1. Ga2AlPAs2 in Imm2: AK13 effective mass of electrons 0.25 mₑ